1. B2GaInN4 (I-42m): HSE06 elastic Debye temperature 790.4 K